First-principles data

formula	space group	system	method	surface energy [J/m2]
Mg2TiO5B	Pbam	(1 0 0) face, a half-occupied layer of Mg termination above 2 O, O, 2 O, B, Ti, Ti, B, 2 O, O, 2 O, 4 Mg and 2 O	r²SCAN+U	2.0
MnPd2 intermetallic	Pnma	(0 1 3) face, MnPd2 termination above MnPd2	r2SCAN meta-GGA	1.6
Sr10P6O24S	P-3	(0001) face, Sr termination above 3 O	r2SCAN meta-GGA	0.7
C3H5LiO4	P21/c	(10-2) surface, ending in half a plane of H over LiO	r²SCAN+rVV10	0.2
hexagonal BN	-	(0001) face, BN termination above BN	r²SCAN+rVV10	0.2
Ta3W intermetallic	Cmmm	(1 1 0) face, a half-occupied layer of TaW termination above 2 Ta	r2SCAN meta-GGA	3.1
ruthenium germanide Ru2Ge3	P-4c2	(0 0 1) face, a half-occupied layer of RuGe2 termination above Ru	r2SCAN meta-GGA	2.0
T-La2CuO4	I4/mmm	(001) surface, ending in O over La	r2SCAN meta-GGA	1.3